compound & space group & system & functional & remark & result \\
\hline
two-atom system of uncharged Ne and Ta in free space & - & energies in the center-of-mass system, collision at zero impact parameter, lowest state found & scalar-relativistic PBE0 & not checked against measurements & classical turning point at 1000 eV 0.509 Å; classical turning point at 3000 eV 0.3489 Å \\
[PbCl$_{4}$(H$_{2}$O)]²⁻ dissolved in water & - & roughly square pyramidal, singlet & ωB97M-V/SMD//B3LYP-D4 with no outer waters & - & highest occupied molecular orbital (HOMO) energy -8.543 eV; LUMO energy level (E$_{LUMO}$, potentially a diffuse state) 0.658 eV; continuum solvation free energy ΔG$_{solv}$ -690.4 kJ mol⁻¹; dipole moment (origin at the center of mass) 6.32 D \\
zinc-blende ZnSe & F-43m & interstitial As & HSE06 & a lower state may be missing; a charge may not be stable; the host's gap may be too narrow; this method missed its lab check & (0/+) thermodynamic transition level above the valence band edge 1.53 eV; (0/+) thermodynamic transition level below the conduction band edge 0.89 eV; (-/0) thermodynamic transition level above the valence band edge 1.65 eV; (-/0) thermodynamic transition level below the conduction band edge 0.77 eV \\
the reaction Al(CH3CH(CH2)CH3)2Cl* → Al(CH3CH(CH2)CH3)2* + Cl* on Al/Sc-terminated Al3Sc(111) & - & - & harmonic transition-state theory on RPBE//rev-vdW-DF2 & no saddle, as the path falls straight to the products & log10 of the forward rate coefficient in s⁻¹ at 200 °C 10.0; log10 of the forward rate coefficient in s⁻¹ at 300 °C 10.5; log10 of the forward rate coefficient in s⁻¹ at 400 °C 10.8; 300 °C reverse rate constant per site at unit coverages, log10(k/s⁻¹) 8.6; log10 γ at 300 °C, γ = reaction probability per gas-surface collision -6.2 \\
gas-phase reaction FeCpMe(CO)2 → FeCp(CO)2 + Me & - & - & a collision-limit estimate on CCSD(T)//PBE0-D3(BJ) & not checked against measurements; a large T1 diagnostic & upper bound on log10(k∞/s⁻¹) at 200 °C -3.9; upper bound on log10(k∞/s⁻¹) at 300 °C 0.1; upper bound on log10(k∞/s⁻¹) at 400 °C 2.9 \\
hydroxylated α-Al$_{2}$O$_{3}$(0001) slab carrying 15.3 bridging OH groups per square nanometer of surface & - & N atom (in C9H24HfN3; bonded to 2 C and Hf; one of 3 alike) of the adsorbed product of the step O-H* + Hf(NEtMe)4 → O-Hf(NEtMe)3* + HNEtMe, surface coverage 0.73 nm⁻² & r2SCAN+rVV10 & the product may have lower forms & minimum N–C bond length 1.44 Å; maximum N–C bond length 1.45 Å; r(N-Hf) 2.06 Å; Δz above the uppermost heavy atom of the adsorbate-free surface 2.9 Å \\
Pd$_{3}$In & Pm-3m, No. 221 & r2SCAN lattice parameters and atomic positions & LAK + Boltzmann transport with a constant mean free path & the same calculation in r2SCAN missed its lab check; the mean Hall coefficient's sign depends on the scattering that is assumed & ordinary low-field Hall coefficient R$_{H}$ at 295 K (negative for electrons) 0.427 ×10⁻¹⁰ m³/C \\
the gas-phase dissociative ionization e⁻ + ReI → Re + I⁺ + 2 e⁻ & - & - & r2SCAN-D4//ωB97X-D3(BJ) & not checked against measurements; includes a large, rough spin-orbit shift; a ground state's spin is unsure & thermodynamic threshold (T = 0 K) 12.92 eV \\
diamond-cubic germanium & - & Cu$_{\mathrm{Ge}}$ defect, q = -3 & r2SCAN & - & Cu off-site displacement Δr 0.00 Å \\
H on O's site in a stack of monoclinic HfO$_{2}$(010) between TiN(001) electrodes with 3.7 more O per nm² & - & in m-HfO$_{2}$, 10.0 Å from the outermost atomic plane of the electrode at interface 1, coordinated by 3 Hf, 9.4×10¹³ cm⁻² & LAK & one site in one model & charge state of the defect when the electrode sets the Fermi level 1 e; number of electrons the electrode gains from the defect, from Bader analysis 0.58; atoms-in-molecules (AIM) net charge on the hydrogen atom -0.66 e \\
glassy InGaZnO$_{4}$ & - & O atom (bonded to 1 In, 2 Ga and 1 Zn at 1.92 to 2.08 Å), defect-free quenched configuration #6 & r2SCAN & such values missed their lab check; a learned potential made the glass & ¹⁷O quadrupolar coupling constant C_Q 1.11 MHz; electric field gradient asymmetry parameter 0.53 \\
α-cristobalite SiO2(101) with 4.9 single silanols per nm² & - & reaction O-H* + MoCl5 → O-MoCl4* + HCl (first ligand exchange), 1.63 nm² cell & r2SCAN+rVV10 & this method missed its lab check on barriers & activation energy with respect to the adsorbed reactant 0.51 eV; apparent activation energy (TS relative to the separated reactants) -0.44 eV; reverse barrier relative to an intermediate state 0.60 eV; max(E$_{j}$ − E$_{i}$) over all states i and later states j of the reaction path, including the desorbed state 0.52 eV \\
HfO2 & - & recoiling O atom, monoclinic baddeleyite structure, axes a < b < c, β = 99°, bonded to 3 Hf, 192-atom cell at 0 K, kicked along [0.79 -1 0.68], 33° from pointing at a bonded neighbour, on a line that passes 1.0 Å from the O atom 2.6 Å ahead, one trajectory after a recoil of 29.7 eV & r2SCAN molecular dynamics & - & E$_{kin}$ of the PKA at 2.97 fs 25.78 eV; E$_{kin}$ of the PKA at 4.18 fs 21.48 eV; E$_{kin}$ of the PKA at 5.44 fs 16.78 eV; E$_{kin}$ of the PKA at 8.34 fs 16.72 eV; E$_{kin}$ of the PKA at 12.16 fs 18.01 eV; E$_{kin}$ of the PKA at 18.36 fs 13.33 eV \\
the aqueous conversion of [Mn(NH2OH)(H2O)5]²⁺ (octahedral, sextet, ligand bound by 1 O on N, protonated at amine N) to [Mn(NH2OH)(H2O)6]²⁺ (capped trigonal prismatic, sextet, ligand bound by 1 amine N, protonated at O on N) & - & balanced by liquid water; ligand, in any protonation state: hydroxylamine & r2SCAN-D4/SMD//B3LYP-D4 with no outer waters & not checked against measurements & change in standard Gibbs free energy at 25 °C 12.9 kJ mol⁻¹ \\
gas-phase reaction La(NEt2)3 → La(NHEt)(NEt2)2 + C2H4 & - & - & r2SCAN-D4//PBE0-D3(BJ) & not checked against measurements & reaction enthalpy change, ΔH$_{rxn}$ (298 K) 86.4 kJ mol⁻¹ \\
antipolar orthorhombic Hf$_{0.5}$Zr$_{0.5}$O$_{2}$ (space group Pbca) in which yttrium and titanium substitute for 6.25% and 3.12% of the cations, respectively, and 1.56% of the oxygen sites are left empty to compensate & - & σ = 0, single SQS configuration, Zr$_{15}$Hf$_{14}$Y$_{2}$TiO$_{63}$ & PBEsol & not checked against measurements & relative energy with respect to the ferroelectric Pca2_1 phase -7.3 meV per formula unit \\
monoclinic P21/c HfO$_{2}$ with 6.25% cation-site Dy doping and 1.56% of O sites vacant for charge compensation & - & σ = 0, single SQS configuration, Hf$_{30}$Dy$_{2}$O$_{63}$ & r2SCAN+rVV10 & - & effective number of nearest neighbors of Dy 6.8; mean bond length of dysprosium atoms 2.272 Å; effective number of nearest neighbors of Hf 6.6; mean bond length of hafnium atoms 2.123 Å; effective number of nearest neighbors of O 3.4; mean bond length of oxygen atoms 2.130 Å \\
a-GaZnO (Ga:Zn = 1:2) & - & Zn atom (neighbours O at 1.94, 1.95, 1.98 and 2.04 Å; nearest metal Zn at 2.76 Å; 2.41 Å from the defect) at interstitial H (charge 0; as H on metal; nearest metals Zn at 1.8 Å, Zn at 2.3 Å, Zn at 2.4 Å, Ga at 2.7 Å and Ga at 2.8 Å) & LAK on r2SCAN geometries & a learned potential made the glass; the structure isn't a minimum in HSE06; the isotropic part lacks core polarization; this form is never the stable one in HSE06 & isotropic HFCC of ⁶⁷Zn -10.0 MHz; smallest-magnitude principal component of the zinc-67 hyperfine interaction -8.2 MHz; ⁶⁷Zn hyperfine tensor eigenvalue of second-largest magnitude -10.7 MHz; ⁶⁷Zn hyperfine principal value (largest in magnitude) -11.3 MHz \\
GaF$_{3}$(01-12) with one added GaF$_{3}$ unit & - & reaction Ga* + 3 F* + 3 Sn(acac)2(g) → Ga(acac)3(g) + 3 SnF(acac)(g) at the added Ga atom (originally bonded to 6 F), surface unit cell of 2.01 nm² & rev-vdW-DF2//r2SCAN+rVV10 & r2SCAN+rVV10 missed its lab check on which materials etch & net reaction energy per atom removed 0.47 eV \\
two-atom system of uncharged H and P in free space & - & lowest-energy state found, with respect to the isolated atoms & scalar-relativistic LDA & not checked against measurements & E$_{int}$ at R = 1.2 Å -2.808 eV \\
carbon (C) & Fd-3m, No. 227 & pure shear stress on the (001) plane in the [100] direction & PBEsol & past the first instability in r2SCAN & true shear stress τ at γ = 31.5% 134.3 GPa; true shear stress τ at γ = 35% 136.7 GPa; true shear stress τ at γ = 38.5% 135.7 GPa; true shear stress τ at γ = 42% 129.1 GPa \\
B-niobia & C2/c, No. 15 & W$_{\mathrm{Nb}}$ defect & HSE06 & spin-orbit coupling matters here, and is left out; less sure for a partly filled d or f shell; a lower state may be missing; the host's gap is unsure & (0/+) thermodynamic transition level above the valence band edge 3.62 eV; (0/+) thermodynamic transition level below the conduction band edge 0.55 eV \\
amorphous InGaZnO_x (In/Ga/Zn molar ratio 5/1/3) & - & In atom (bonded to 6 O; 3.17 Å from the defect) at interstitial H (charge -1; as a hydroxyl; nearest metals Zn at 2.6 Å, In at 2.6 Å, Zn at 3.0 Å, In at 3.0 Å and In at 3.2 Å) & r2SCAN & such values missed their lab check, which had only other elements; a learned potential made the glass; it may ionize in a larger cell; metals trap two of the electrons, and in HSE06 such forms are almost never as stable as charge +1; includes a lasting rearrangement of the glass & indium-115 quadrupolar coupling C_Q 180 MHz; electric field gradient asymmetry parameter 0.74 \\
Ta$_{2}$O$_{5}$ with an amorphous structure & - & one H2O molecule, bottleneck of one cell, ring = 5 Ta + 5 O, d(bottleneck center–nearest atom) = 1.7 Å in the unperturbed host, guest–host d$_{min}$ = 1.77 Å for H···O & r2SCAN on r2SCAN+rVV10 geometries & not checked against measurements; a learned potential made the glass; for the intact gas, which may also react with the glass; a lower path may be missing & E$_{TS}$ − E$_{gas}$ for permeation (TS: highest point of the easiest path through the glass, gas: free-gas reference state) 1.26 eV; E$_{TS}$ − E$_{min}$ for diffusion (TS: highest point of the easiest path through the glass, min: lowest-energy site) 2.21 eV \\